DFT results

Formula & Symmetry & System & Method & Remark & Result \\
\hline
Hf2ZrS4Se2 & P3m1 & I incorporated on the Se sublattice (next to 3 Hf), sublattice concentration 1/8 & vdW-DF-cx & - & calculated widest gap near the Fermi level 0.352 eV; calculated gap between filled and empty levels 0.000 eV \\
ScPt & - & (110) film, about 14 Å thick & r²SCAN & - & calculated band gap 0.00 eV \\
Ba2TiSe4 (100) & I4/mmm & d_slab = 9.8 Å & optB88-vdW & doubtful: it includes the strain energy of another functional's geometry & surface energy 0.51 J/m2 \\
AuGaS2 (11-20) & R-3m & d_slab = 5.4 Å & SevenNet-0 (machine-learned potential) & doubtful: the cell's symmetry or starting geometry may have kept it from a lower structure & surface energy 0.32 J/m2 \\
Co6Al5Ge & Cmmm & (010) surface, 6.0 Å film & HSE06 & - & density of states within about 0.2 eV of the Fermi level 0.322 states/eV per atom; spin polarisation near the Fermi level 6.54 %; largest spin moment on one atom 1.335 μB \\
NbSe2 & P63/mmc & In incorporated on the Nb sublattice (site 2 of 2), sublattice concentration 1/12 & GFN1-xTB (tight binding) & doubtful: it relaxed to a cell whose proportions differ from the given one's by over 8% & density of states within about 0.4 eV of the Fermi level 1.022 states/eV per atom \\
YbZnSn & - & (11-20) film, thickness t ≈ 9 Å & r²SCAN & - & density of states within about 0.2 eV of the Fermi level 2.199 states/eV per atom \\
LaCo2 & P6/mmm & (11-20) surface, 9.7 Å film & GGA-PBEsol & - & net moment 0.64 μB/atom \\